{"formula": "lithium indium arsenide (Li2InAs)", "sg": "P4/mmm, no. 123", "xc": "MS2", "remark": "doubtful: it includes the strain energy of another functional's geometry", "E_f [eV per atom]": -0.36}
{"formula": "TiN (titanium nitride)", "xc": "vdW-DF-C09", "remark": "doubtful: it includes the strain energy of another functional's geometry", "E_f [eV per atom]": -2.25, "observed": "formation enthalpy = -336 kJ/mol (NaCl type, 298 K)"}
{"formula": "gallium aluminum oxide (GaAlO3)", "sg": "Cm, no. 8", "xc": "GGA-PBEsol", "E_f [eV per atom]": -2.50}
{"formula": "InS (indium monosulfide)", "case": "nanosheet", "xc": "DFT-LDA", "remark": "doubtful: it includes the strain energy of another functional's geometry", "E_f [eV per atom]": -0.56}
{"formula": "AlGaInScO6", "sg": "R3, no. 146", "case": "superlattice with a 2 + 2 repeat", "xc": "GGA-PBE", "E_f [eV per atom]": -2.42}
{"formula": "LaCeCu2Sn2 intermetallic", "sg": "P-6m2, no. 187", "case": "superlattice with a 2 + 2 repeat", "xc": "GGA-PBEsol", "E_f [eV per atom]": -0.52}
{"formula": "A-type scandium oxide", "xc": "GGA-PBE", "remark": "doubtful: it includes the strain energy of another functional's geometry", "E_f [eV per atom]": -3.42, "observed": "Sc2O3 (cubic, Ia-3): formation enthalpy = -1909 kJ/mol, or -3.957 eV/atom"}
{"formula": "cobalt nickel silicide (CoNi3Si8)", "sg": "C2/m, no. 12", "xc": "GGA-PBE", "remark": "doubtful: it includes the strain energy of another functional's geometry", "E_f [eV per atom]": -0.38}
{"formula": "GeS2 (germanium disulfide)", "sg": "Ibam, no. 72", "xc": "DFT-LDA", "E_f [eV per atom]": -0.38, "observed": "GeS2 (phase not stated): formation enthalpy = -0.4332 eV/atom (298 K)"}
{"formula": "PtSnSSeTe2", "sg": "P3m1, no. 156", "case": "superlattice with a 2 + 2 repeat", "xc": "r²SCAN", "remark": "doubtful: it includes the strain energy of another functional's geometry", "E_f [eV per atom]": -0.28}
{"formula": "ordered WTaS1.5Te1.5Se", "sg": "P3m1, no. 156", "xc": "rVV10", "E_f [eV per atom]": -0.50}
{"formula": "ordered HfSn0.5Si0.5O4", "sg": "I-4m2, no. 119", "xc": "r²SCAN", "E_f [eV per atom]": -3.04}
{"formula": "Au2AgIn", "sg": "Pmm2", "xc": "PBE+D4", "E_f [eV per atom]": -0.13}
{"formula": "A15 Mo3Ge", "xc": "SCAN", "remark": "doubtful: it includes the strain energy of another functional's geometry", "E_f [eV per atom]": -0.18, "observed": "formation enthalpy = -21 kJ/mol"}
{"formula": "InNb3 intermetallic", "sg": "Pm-3n, no. 223", "xc": "GGA-PBE", "remark": "doubtful: it includes the strain energy of another functional's geometry", "E_f [eV per atom]": 0.04}
{"formula": "sodium lithium zinc telluride (NaLiZn3Te4)", "sg": "F-43m, no. 216", "case": "superlattice with a 2 + 2 repeat", "xc": "PET-OMAD-S (machine-learned potential)", "E_f [eV per atom]": -0.50}
{"formula": "cesium potassium platinum carbide (CsKPtC2)", "sg": "P2/m, no. 10", "case": "superlattice with a 1 + 1 repeat", "xc": "PET-OMAD-S (machine-learned potential)", "E_f [eV per atom]": -0.02}
{"formula": "YTaSiGe", "sg": "Pc", "case": "2 + 2 superlattice", "xc": "r²SCAN", "E_f [eV per atom]": -0.48}
{"formula": "cesium gold oxide (CsAuO)", "sg": "Cmcm, no. 63", "xc": "AM05", "remark": "doubtful: it includes the strain energy of another functional's geometry", "E_f [eV per atom]": -0.78}
{"formula": "NbTiGe2", "sg": "Pmmm", "xc": "rSCAN", "remark": "doubtful: it includes the strain energy of another functional's geometry", "E_f [eV per atom]": -0.38}
{"formula": "ordered In0.75Ga0.25Te0.5S0.5", "sg": "P3m1, no. 156", "xc": "rev-vdW-DF2", "E_f [eV per atom]": -0.38}
{"formula": "Fe2PdPtNi4 intermetallic", "sg": "Pm, no. 6", "case": "superlattice with a 2 + 2 repeat", "xc": "MACE-MPA-0 (machine-learned potential)", "E_f [eV per atom]": -0.10}
{"formula": "NbTe4 (niobium tetratelluride)", "sg": "P4/mcc, no. 124", "xc": "rSCAN", "remark": "doubtful: it includes the strain energy of another functional's geometry", "E_f [eV per atom]": -0.36}
{"formula": "ordered Cd0.5Hg0.5As2", "sg": "F222, no. 22", "case": "superlattice with a 1 + 1 repeat", "xc": "PET-OMAD-S (machine-learned potential)", "E_f [eV per atom]": 0.01}